DFT results

r2SCAN gives Ti₅Sb₈ (space group I4₁22) a product of resistivity and electron mean free path along the least favourable axis of 114 ×10⁻¹⁶ Ω m². r²SCAN + SOC gives Tl₃Bi₂SbTe₆ (space group C2/m) a valence-band spin splitting of 0.00 meV, a k-linear spin-splitting coefficient of the valence band of 0.00 eV Å, a spin-orbit-induced spin splitting in the conduction band of 0.00 meV and a spin-splitting parameter α of the conduction band of 0.00 eV Å.